Task: estimate the r2SCAN meta-GGA result for SiN2 (Pa-3) (-1.2% (001) biaxial strain).
Answer: strain energy 5.885 meV/atom and mean in-plane stress (negative in compression) -11.07 GPa

Q: What does r2SCAN meta-GGA give for Y2CN2O2 (P-3m1) (+1.5% biaxial strain in the (0001) plane)?
A: The strain energy is 3.878 meV/atom and the mean in-plane stress (negative in compression) is 3.140 GPa.

Q: What does r2SCAN meta-GGA give for Cd3ZnS3Te (P3m1) (-3% (0001) biaxial strain)?
A: The strain energy is 13.63 meV/atom and the mean in-plane stress (negative in compression) is -2.833 GPa.

Task: estimate the DFT (PBEsol) result for WO3 (Pm-3m) (+2.4% (111) biaxial strain).
Answer: strain energy 14.23 meV/atom and mean in-plane stress (negative in compression) 7.045 GPa

Task: estimate the DFT-LDA result for HfRuIrAl (F-43m) (uniaxial strain ε = +2% along [111]).
Answer: strain energy 5.509 meV/atom and stress along the uniaxial loading direction (positive for tension) 5.979 GPa

Task: estimate the PET-OMat-S (machine-learned potential) result for ordered Ba0.5Sr0.5Te (P4/mmm) (uniaxial strain ε = +2% along [001]).
Answer: strain energy 3.113 meV/atom and stress along the uniaxial loading direction (positive for tension) 1.160 GPa

Task: estimate the rev-vdW-DF2 result for CdI2-type SiS2 (P-3m1) (+1% uniaxial strain along [11-20], other dimensions held).
Answer: strain energy 1.023 meV/atom and stress along the uniaxial loading direction (positive for tension) 1.914 GPa

Q: What does DFT (PBEsol) give for Ca5B3O9F (Cm) (uniaxial strain ε = -0.75% along [010])?
A: The strain energy is 0.274 meV/atom and the stress along the uniaxial loading direction (positive for tension) is -0.939 GPa.